{"compound": "hydroxylated monoclinic HfO2(001), with 7.6 bridging OH per nm², then modified (OH replaced by Br: 3.8 per nm²)", "system": "recoil ejection of HfBr from the surface, HfBr kicked as a unit along the outward surface normal, shared ligands included, bound by 5 Hf-O and 1 Br-Hf bonds, Hf 2.60 Å below the topmost atom, 1.06 nm² supercell, T = 0 K", "method": "DFT-r2SCAN", "mean length of its Hf-O bonds to the surface (before the kick) [Å]": 2.08, "length of its Br-Hf bond to the surface (before the kick) [Å]": 2.71, "Hf-Br bond length within the group (before the kick) [Å]": 2.76, "total Bader charge of the group (before the kick) [e]": 1.91, "Bader charge of the kicked Hf (before the kick) [e]": 2.56, "mean Bader charge of the Hf bonded to it (before the kick) [e]": 2.53}